Simulation summary

Task: estimate the r²SCAN+rVV10 result for the wurtzite cadmium sulphide(11-20) surface (terminated by CdS over CdS, from the bulk band edges).
Answer: electron affinity χ 4.67 eV
Experiment gives CdS (P63mc) an electron affinity of 4.5 eV (n-type).